the SiH2(OSiH3)–OSiH3 + HF2⁻ reaction in water (Si–O cleavage, cluster model of HSQ) (3 additional explicit H₂O, etchant at 1 mol L⁻¹, associative reaction path) was studied in DLPNO-CCSD(T)/CBS//B3LYP-D4 plus ωB97M-V/SMD solvation (remark: this method missed its lab check), where its Gibbs free energy barrier at 25 °C (largest rise from the reactants or any preceding minimum) equals 49.6 kJ/mol and its common logarithm of the transition-state theory (TST) rate per bond per second in 1 molar etchant at 25 °C equals 4.1.